Computed values

Compound  Space group  Case  Method  Remark  Result
WC-type HfS  -  -  MACE-MPA-0 (machine-learned potential)  -  average volume per atom 17 Å^3/atom
Al5 Ga1 N5 P1  R3  -  PET-OMAD-S (machine-learned potential)  -  average volume per atom 12 Å^3/atom
Co4 Ga1 Hf3  Im-3m  -  HSE06  -  average volume per atom 15 Å^3/atom
cubic spinel CdIn2O4  -  +2% biaxial strain in the (110) plane, other dimensions held  HSE03  -  calculated E_g 2.1 eV
Be1 S3 Te2 Zn4  R3m  +2% biaxial strain in the (10-10) plane  PBEsol  -  average volume per atom 22 Å^3/atom
Ag1 Cu3 Ir1  Cm  +1.2% biaxial strain in the (001) plane  PBEsol  without LO-TO splitting  highest optical phonon frequency at Γ 249 cm^-1
wolframite-type NiMoO4  P2/c  -  TASK  not the ground state  net magnetization 0.3 μ_B/atom
Ca4 Cd1 Se6 Sr1  C2/m  -  AM05  -  calculated E_g 1.9 eV
Cd2 S1 Se3 Sn2  P3m1  -  LAK  -  harmonic mean of the directional hole effective masses 0.758 m_e
C3 Nb2 Ta1 Ti1  R3m  -  r2SCAN  -  average volume per atom 12 Å^3/atom
Mg3ZnO4  C2/m  +1.6% biaxial strain in the (010) plane, other dimensions held  mBJ  -  calculated direct band gap 5.325 eV
AgIn5  P4/mmm  -  PBEsol  without LO-TO splitting  highest optical phonon frequency at Γ 116 cm^-1
Hf4FeNi  P4/mmm  -  AM05  -  average volume per atom 17 Å^3/atom
O1 S1 Zn2  Pm  -  PBEsol  doubtful  one-third of the trace of the high-frequency dielectric tensor 5.931; directionally averaged long-wavelength refractive index 2.435
Hf1 Se2 Te2 Ti1  P-3m1  -  rVV10  -  lowest Γ-point phonon frequency excluding acoustic modes (imaginary reported as negative) 26.57 cm^-1
Ir3 Mg1 Ti2  P4/mmm  -  PBEsol  -  density of states within about 0.2 eV of the Fermi energy 0.562 states/eV per atom; arithmetic mean of the Voigt and Reuss shear moduli 90.76 GPa; VRH Young's modulus 233.5 GPa; c11 344.1 GPa; c12 106.4 GPa; c13 137.9 GPa
Zn4Se3S  P-43m  -  PBEsol  -  calculated E_g 1.4 eV
rock-salt ZrC  Fm-3m  +2% uniaxial strain along [111]  SG4  -  density of states within about 0.2 eV of the Fermi energy 0.154 states/eV per atom; mean carrier speed at the Fermi energy 5.323 10⁵ m/s; strain energy 6.013 meV per atom; applied uniaxial stress (σ > 0 for tension) 7.738 GPa
Cu1 In1 Sn1  P63mc  -  AM05  -  ΔE_f 0.1 eV atom⁻¹
TiCu3  Pmmn  -1.5% uniaxial strain along [100]  EAM (force field)  -  strain energy 1.724 meV per atom; applied uniaxial stress (σ > 0 for tension) -2.807 GPa
Cs2 F6 In1 Rb1  Fm-3m  -  G0W0+BSE  -  ground-state direct-exciton binding energy 2.037 eV; spectral position of the lowest-energy bright exciton 7.774 eV; BSE refractive index at 589 nm 1.493
Co3 S4 V1  P-43m  -  PET-OMat-S (machine-learned potential)  -  ΔE_f -0.5 eV atom⁻¹
Cl2 F4 Rb2 Zr1  C2/m  -  r2SCAN  -  static dielectric constant 7
Br6 In1 Mg1 Rb1  P312  -  PET-OMAD-S (machine-learned potential)  -  c44 5.69 GPa; Poisson's ratio from the Hill-averaged bulk and shear moduli 0.304; polycrystalline P-wave velocity 2.585 km/s; v_t (polycrystal) 1.373 km/s; Debye temperature from elastic wave velocities 139.6 K